DFT results

monoclinic Tl2HfCl2Br4 in C2/m by rev-vdW-DF2 -> volume 30.5 Å³/atom